Computed values

In2TiO5 (Pnma) | r2SCAN meta-GGA | field gradient Vzz (Ti): -6.40 ×10²¹ V/m² | field gradient's asymmetry (Ti): 0.25 | quadrupole coupling size (Ti): 38.2 MHz | highest NQR line (Ti): 8.14 MHz
MgZr6In (P4/mmm) | r2SCAN meta-GGA | field gradient Vzz (Mg): -0.08 ×10²¹ V/m² | field gradient's asymmetry (Mg): 0.00 | quadrupole coupling size (Mg): 0.381 MHz | highest NQR line (Mg): 0.114 MHz | field gradient Vzz (In): 0.82 ×10²¹ V/m² | field gradient's asymmetry (In): 0.00
SrZr2F11 (Ibam) | r2SCAN meta-GGA | field gradient Vzz (Sr): 2.68 ×10²¹ V/m² | field gradient's asymmetry (Sr): 0.03 | quadrupole coupling size (Sr): 19.8 MHz | highest NQR line (Sr): 3.29 MHz | field gradient Vzz (Zr): 8.79 ×10²¹ V/m² | field gradient's asymmetry (Zr): 0.92
Nb2NiRh (I4/mmm) | r2SCAN meta-GGA | field gradient Vzz (Nb): -2.29 ×10²¹ V/m² | field gradient's asymmetry (Nb): 0.00 | quadrupole coupling size (Nb): 17.7 MHz | highest NQR line (Nb): 2.95 MHz | field gradient Vzz (Ni): -0.73 ×10²¹ V/m² | field gradient's asymmetry (Ni): 0.00
PdCr2S4 (Fd-3m) | r2SCAN meta-GGA | field gradient Vzz (Pd): 0.00 ×10²¹ V/m² | field gradient Vzz (Cr): -0.74 ×10²¹ V/m² | field gradient's asymmetry (Cr): 0.00 | quadrupole coupling size (Cr): 2.68 MHz | highest NQR line (Cr): 1.34 MHz | field gradient Vzz (S): 4.28 ×10²¹ V/m²
TiPtAl (P-62m) | r2SCAN meta-GGA | field gradient Vzz (Ti): 1.41 ×10²¹ V/m² | field gradient's asymmetry (Ti): 0.47 | quadrupole coupling size (Ti): 8.43 MHz | highest NQR line (Ti): 1.77 MHz | field gradient Vzz (Al): 1.38 ×10²¹ V/m² | field gradient's asymmetry (Al): 0.03
NbO2F (Ima2) | r2SCAN meta-GGA | field gradient Vzz (Nb): -14.6 ×10²¹ V/m² | field gradient's asymmetry (Nb): 0.18 | quadrupole coupling size (Nb): 113 MHz | highest NQR line (Nb): 18.8 MHz | field gradient Vzz (F): 9.77 ×10²¹ V/m² | field gradient's asymmetry (F): 0.27
LaCuGe3 (Cmmm) | r2SCAN meta-GGA | field gradient Vzz (La): 2.32 ×10²¹ V/m² | field gradient's asymmetry (La): 0.13 | quadrupole coupling size (La): 11.6 MHz | highest NQR line (La): 2.48 MHz | field gradient Vzz (Cu): -1.10 ×10²¹ V/m² | field gradient's asymmetry (Cu): 0.01
C9H11BrN2O4 (P21) | r²SCAN+rVV10 | field gradient Vzz (Br): 6.59 ×10²¹ V/m² | field gradient's asymmetry (Br): 0.54 | quadrupole coupling size (Br): 49.2 MHz | highest NQR line (Br): 25.8 MHz
HfTi3P (Pnma) | r2SCAN meta-GGA | field gradient Vzz (Hf): -4.84 ×10²¹ V/m² | field gradient's asymmetry (Hf): 0.87 | quadrupole coupling size (Hf): 394 MHz | highest NQR line (Hf): 77.6 MHz | field gradient Vzz (P): 0.78 ×10²¹ V/m² | field gradient's asymmetry (P): 0.84
Fe3Co4Al (P4/mmm) | r2SCAN meta-GGA | field gradient Vzz (Co): 0.11 ×10²¹ V/m² | field gradient's asymmetry (Co): 0.35 | quadrupole coupling size (Co): 1.13 MHz | highest NQR line (Co): 0.239 MHz | field gradient Vzz (Al): 0.06 ×10²¹ V/m² | field gradient's asymmetry (Al): 0.00
Ca7Si3N2 (P2/m) | r2SCAN meta-GGA | field gradient Vzz (N): 0.61 ×10²¹ V/m² | field gradient's asymmetry (N): 0.56 | quadrupole coupling size (N): 0.300 MHz | highest NQR line (N): 0.267 MHz